At the r2SCAN+rVV10 level, CrCs4P4Re (space group No. 12) shows a volume of 32.4 Å3/atom.